Computed values

With vdW-DF2, we obtain for InCuFe2S4 (I-42m) a computed band gap of 0.00 eV.
Calculations on Fe3Co2 (P-3m1, #164) with DFT-LDA yield a DOS within ~0.2 eV of EF of 0.709 states/eV per atom, a DOS spin polarization near EF of -53.17 % and a largest single-site spin moment (m_max) of 2.677 μ_B.
Calculations on Pd4Ag3Al (I4/mmm, #139) with GGA-PBEsol yield a DOS within ~0.2 eV of EF of 0.215 states/eV per atom, a GH of 46.71 GPa, a Young's modulus (Voigt–Reuss–Hill average) of 127.7 GPa, a second-order elastic constant C11 of 216.6 GPa, a second-order elastic constant C12 of 108.3 GPa and a second-order elastic constant C13 of 152.6 GPa.
With r2SCAN meta-GGA, we obtain for LaCuAl (P-6m2, #187) a cell volume per atom of 22.9 Å3/atom.
With MS1, we obtain for ZrCoCu4 (F-43m, #216) a DOS within ~0.2 eV of EF of 0.581 states/eV per atom, a DOS spin polarization near EF of -22.28 % and a largest single-site spin moment (m_max) of 1.726 μ_B.
Calculations on CoNiInSb (Pmma, #51) ((100) biaxial strain, ε = +1.5%) with PBEsol+DMFT yield a computed band gap of 0.00 eV.
With GGA-PBEsol, we obtain for PuIr3B2 (P6/mmm) (+2.4% biaxial strain in the (0001) plane, other dimensions held) a computed band gap of 0.00 eV.
Calculations on K2HfHF5 (Amm2, #38) (pressure: 4 GPa) with r2SCAN meta-GGA yield a cell volume per atom of 12.5 Å3/atom.
With HISS+SOC, we obtain for CsZn2I5 (C2) a computed band gap of 4.24 eV.
In experiments on LaAlO3 (perovskite), the band gap is 5.6 eV (d-state bandgap). Calculations on cubic perovskite lanthanum aluminate with LDA (VWN) yield a computed band gap of 3.44 eV.
Calculations on RuNi3 (Pm-3m, #221) with PBEsol+DMFT yield a highest long-lived on-site d-electron moment in the paramagnetic (PM) phase of 0.459 μ_B, a largest instantaneous d-electron local moment of 1.585 μ_B and a mass enhancement m*/m of 1.642.
With GGA-PBEsol, we obtain for L12-ordered CoPt3 (+1.5% strain along [110], no Poisson relaxation) (remark: doubtful) a DOS within ~0.2 eV of EF of 1.404 states/eV per atom, a Fermi velocity averaged over the Fermi surface of 3.257 10⁵ m/s, a DOS spin polarization near EF of -40.86 % and a strain energy of 4.032 meV per atom.
Calculations on In3Ga3P5As (P3m1) with GGA-PBEsol yield a hole effective mass (harmonic mean over directions) of 0.137 m₀, a GH of 38.58 GPa, a Young's modulus (Voigt–Reuss–Hill average) of 98.06 GPa, a second-order elastic constant C11 of 127.8 GPa and a second-order elastic constant C12 of 44.41 GPa.
Calculations on SnGeSe2 (P-1) with r2SCAN meta-GGA yield a cell volume per atom of 24.8 Å3/atom.
With HSE06+D3, we obtain for CClN (I4mm, #107) (pressure: 1.5 GPa) a computed minimum direct band gap of 6.630 eV.
Calculations on NbCd3 (Pm-3m, #221) with WC yield a compression modulus of 112 GPa.